Computed values

pristine TiN(100), reaction [C2H5S]* + MoCl5 → Cl* + [C2H5S]MoCl4* at a full inhibitor layer of diethyl disulfide (bound by Et2S2 → 2 C2H5S*; 2.8 per nm²), less one molecule per cell,, 1.78 nm² cell, gas at 10 Pa by transition-state theory on rev-vdW-DF2//r²SCAN+rVV10 (remark: not checked against measurements; from a constrained structure, not a true saddle; with estimated vibrations) -> log10 of the reaction probability at 400 °C 0.0
Mo (110), bare, reaction MoCl5 → MoCl4* + Cl* at a full inhibitor layer of pinacolborane (bound by HBpin → BC6H12O2* + ½ H2; 2.6 per nm²), less one molecule per cell,, 1.54 nm² cell, gas at 10 Pa by transition-state theory on optB88-vdW//r²SCAN+rVV10 (remark: not checked against measurements; an upper limit; with estimated vibrations) -> log10 of the reaction probability at 400 °C 0.0
hydroxylated ZrO2(-111) in the monoclinic phase, with 4.5 bridging OH/nm², reaction [C2H5O]* + MoCl5 → Cl* + [C2H5O]MoCl4 at a full inhibitor layer of ethanol (bound by EtOH + OH* → C2H5O* + H2O; 4.5 per nm²), less one molecule per cell,, 1.33 nm² cell, gas at 10 Pa by transition-state theory on HSE06-D3(BJ)//r²SCAN+rVV10 (remark: not checked against measurements; no saddle was found; the products lie above the transition state; with estimated vibrations) -> log10 of the reaction probability at 400 °C 0.0
bare Co(0001), reaction [C4H9O3P]H* + MoCl5 → [C4H9O3P]MoCl4* + HCl at a full inhibitor layer of butylphosphonic acid (bound by BuPO3H2 → PC4H10O3* + ½ H2; 5.4 per nm²), less one molecule per cell,, 1.47 nm² cell, gas at 10 Pa by transition-state theory on optB88-vdW//r²SCAN+rVV10 (remark: not checked against measurements; an upper limit; each molecule is taken to wait as the bound ion; from a constrained structure, not a true saddle; the top may be a constrained point on the way into the layer; with estimated vibrations) -> log10 of the reaction probability at 400 °C -6.8
model of the native oxide film on cobalt, wurtzite CoO(0001) with bridging OH at a surface density of 5.7 nm⁻², reaction OH* + EtOH → OEt* + H2O (EtOH = ethanol), 1.40 nm² cell, gas at 10 Pa by transition-state theory on rev-vdW-DF2//r²SCAN+rVV10 (remark: this method missed its lab check on sticking probabilities; an upper limit; no saddle was found; this method nearly closes the oxide's gap) -> log10 of the reaction probability at 250 °C 0.0
amorphous Al2O3 with 7.2 OH per 100 Å² of surface, reaction O-H* + MoF6 → O-MoF5* + HF at a full inhibitor layer of acetic acid (bound by AcOH + OH* → C2H3O2* + H2O; 5.4 per nm²), 1.11 nm² cell, gas at 10 Pa by transition-state theory on HSE06-D3(BJ)//r²SCAN+rVV10 (remark: not checked against measurements; from a constrained structure, not a true saddle; one patch of a glass that a learned potential made; the constraint may raise the top; the inhibitors move aside, over an unknown barrier; the reference layer relaxed to a lower form; the slab has a lower form; the true top may be higher; with estimated vibrations) -> log10 of the reaction probability at 400 °C -25.9
amorphous Si3N4 with surface densities of 4.3 NH2 and 4.3 NH per nm², reaction C11H19O2* + H2O → Hthd + OH* at a full inhibitor layer of 2,2,6,6-tetramethyl-3,5-heptanedione (enol) (bound by Hthd + NH2* → C11H19O2* + NH3; 1.7 per nm²), 1.16 nm² cell, gas at 10 Pa by transition-state theory on r²SCAN+rVV10 (remark: this method missed its lab check on layers' densities and losses; its edge-sharing tetrahedra may be unusually reactive; one patch of a glass that a learned potential made; the slab has a lower form) -> log10 of the reaction probability at 250 °C -10.2
W (110), bare, reaction [C4H9S]* + TaCl5 → Cl* + [C4H9S]TaCl4 at a full inhibitor layer of butanethiol (bound by BuSH → C4H9S* + ½ H2; 6.1 per nm²), less one molecule per cell,, 1.48 nm² cell, gas at 10 Pa by transition-state theory on rev-vdW-DF2//r²SCAN+rVV10 (remark: not checked against measurements; from a constrained structure, not a true saddle; other bonds change too; the reference layer relaxed to a lower form; the top may be a constrained point on the way into the layer; with estimated vibrations) -> log10 of the reaction probability at 400 °C -8.3